- Co<sub>2</sub>O<sub>4</sub>Zn(311) surface [#227], on: anion: r2SCAN+U anion-site hydrogen adsorption energy ΔE<sub>ads</sub> -2.17 eV
- Cu<sub>4</sub>Nb<sub>5</sub>Si<sub>4</sub> [#87], interstitial O (O<sub>i</sub>): r2SCAN binding energy of an extra oxygen atom to the host lattice 1.88 eV, effective volume of one added oxygen atom 6.4 Å3, change in total magnetization of the cell upon insertion of one O atom 0.00 Bohr magnetons
- Rb2Sr3Si4Te4O24 [R-3]: HSE06 calculated bandgap energy 5.3 eV
- N<sub>4</sub>YZr<sub>3</sub> [#194]: r2SCAN G 159 GPa, modulus of elasticity 390 GPa
- Cl<sub>2</sub>MnS<sub>2</sub>Sn<sub>2</sub>(111) surface [#12]: r2SCAN+rVV10 surface energy γ 0.3 J m⁻²
- BiGeTi [#129]: r2SCAN calculated bandgap energy 0.0 eV
- Fe<sub>2</sub>Ni<sub>3</sub> [#12]: r2SCAN calculated bandgap energy 0.0 eV
- RuY<sub>3</sub> [#62]: r2SCAN ΔE<sub>f</sub> -0.3 eV per atom
- Cu<sub>4</sub>Mg<sub>3</sub>O<sub>8</sub>W [#166]: HSE06 ΔE<sub>f</sub> -1.7 eV per atom
- Ba<sub>3</sub>KSbTe<sub>2</sub>(11-1) surface [#9]: r2SCAN+rVV10 (remark: may be polar) surface energy γ 0.6 J m⁻²
- Ta2O5 [Fm-3m], Zr on Ta's site: derived from HSE06, and from the study of a defect (r2SCAN, against HSE06's band edges) energy separation between the dopant's acceptor level and the closer band edge 1.14 eV
- Pb2HfO6 [Pbcn]: r2SCAN net magnetization 0.0 μB per atom